Simulation summary

DFT (LDA) run on ordered Ge0.125Si0.875 (R3, No. 146), (0001)-plane biaxial strain: -3% finished: density of states within about 0.2 eV of the Fermi energy = 0.149 states/eV per atom
DFT-r2SCAN run on TiCu (P-6m2), -0.8% biaxial strain in the (0001) plane finished: density of states within about 0.2 eV of the Fermi energy = 0.988 states/eV per atom, average Fermi velocity = 3.205 10⁵ m/s
DFT-PBEsol run on In2Ga2PSb3 (R3m, No. 160) finished: density of states within about 0.2 eV of the Fermi energy = 0.089 states/eV per atom
DFT (LDA) run on Ti3Al5 (P4/mmm, No. 123) finished: density of states within about 0.2 eV of the Fermi energy = 0.672 states/eV per atom
rev-vdW-DF2 run on HfCo2Si (P4/mmm, No. 123) finished: density of states within about 0.2 eV of the Fermi energy = 0.681 states/eV per atom
WC run on ZnTiPt2 (Fm-3m, No. 225) finished: density of states within about 0.2 eV of the Fermi energy = 0.682 states/eV per atom, average Fermi velocity = 4.543 10⁵ m/s
DFT-r2SCAN run on ordered Mg0.5Zn0.5 (P-6m2, No. 187), (0001)-plane biaxial strain: -0.75% finished: density of states within about 0.2 eV of the Fermi energy = 0.281 states/eV per atom, average Fermi velocity = 11.15 10⁵ m/s, strain energy = 0.624 meV per atom, mean in-plane stress (negative in compression) = -0.789 GPa
PW91 run on elemental tantalum (Fm-3m, No. 225) finished: density of states within about 0.2 eV of the Fermi energy = 1.221 states/eV per atom, average Fermi velocity = 5.581 10⁵ m/s